Simulation summary

crystal & functional & remark & result \\
\hline
Sb(0001) on NaTaO3(120) (orthorhombic perovskite structure) & r2SCAN+rVV10 & this method failed a lab check: a work of adhesion's change between two substrates & work of separation W$_{sep}$ 0.240 J m⁻²; interfacial work of adhesion (bounded above by 2γ of the metal) 0.236 J m⁻² \\
Al(110) on top of NdPdBi(110) & r2SCAN+rVV10 & this method failed a lab check: work of separation & work of separation W$_{sep}$ 1.90 J m⁻² \\